{"formula": "Al4P3As", "sg": "R3m", "case": "(11-20) surface, 7.8 Å film", "xc": "DFT-LDA", "remark": "doubtful: it includes the strain energy of another functional's geometry", "surface energy σ [J m⁻²]": 1.03}
{"formula": "tetragonal scheelite bismuth vanadium tetraoxide", "case": "(001)-oriented surface, 11.6 Å thick film", "xc": "SCAN", "remark": "doubtful: it includes the strain energy of another functional's geometry", "surface energy σ [J m⁻²]": 0.49}
{"formula": "hexagonal C1 Ti2 Zr1", "sg": "P6_3/mmc", "case": "(11-20)-oriented surface, 7.6 Å thick film", "xc": "PW91", "remark": "doubtful: it includes the strain energy of another functional's geometry", "surface energy σ [J m⁻²]": 2.35}
{"formula": "tetragonal Pt3 W1", "sg": "I4/mmm", "case": "(100)-oriented surface, 3.9 Å thick film", "xc": "DFT (PBE)", "surface energy σ [J m⁻²]": 2.02}
{"formula": "orthorhombic As1 In3 P2", "sg": "Imm2", "case": "(010)-oriented surface, 12.6 Å thick film", "xc": "DFT-LDA", "remark": "doubtful: it includes the strain energy of another functional's geometry", "surface energy σ [J m⁻²]": 0.76}
{"formula": "hexagonal Ti2 Zr1", "sg": "P-6m2", "case": "(11-20)-oriented surface, 7.0 Å thick film", "xc": "DFT (PBEsol)", "surface energy σ [J m⁻²]": 2.09}
{"formula": "PtGe2", "sg": "Pnnm", "case": "(100) surface, 5.8 Å film", "xc": "DFT (PBE)", "remark": "doubtful: it includes the strain energy of another functional's geometry", "surface energy σ [J m⁻²]": 1.46}
{"formula": "TiGeSi", "sg": "F222", "case": "(110) surface, 6.4 Å film", "xc": "RPBE", "remark": "doubtful: it includes the strain energy of another functional's geometry", "surface energy σ [J m⁻²]": 1.37}